Calculated properties

Calculations on the reaction HfCp(NMe2)3 → C11H22HfN3* + H* (by C-H scission; HfCp(NMe2)3 = (cyclopentadienyl)tris(dimethylamido)hafnium) at a full inhibitor layer of diethyl sulfide (bound by Et2S → C4H9S* + ½ H2; 2.7 per nm²), less one molecule per cell, on Cu(111) (clean surface) (supercell area 1.48 nm², p_gas = 10 Pa) with transition-state theory on rev-vdW-DF2//r2SCAN+rVV10 (remark: not checked against measurements; an unconfirmed saddle; assumes that the H is carried off; with estimated vibrations) yield a log10 of the net rate per site in s⁻¹, ignoring competing reactions (150 °C) of -2.3, a log10 of the net rate per site in s⁻¹, ignoring competing reactions (250 °C) of -2.4 and a log10 of the net rate per site in s⁻¹, ignoring competing reactions (350 °C) of -2.4.